| crystal | symmetry | method | remark | mean distance from the Ba site to its 4 nearest neighbours [Å] |
|---|---|---|---|---|
| Ba<sub>2</sub>BiTaO<sub>6</sub> | I4/m, No. 87 | LDA | doubtful | 2.703 |
| BaSnO<sub>2</sub> | P4mm, No. 99 | rVV10 | doubtful | 2.666 |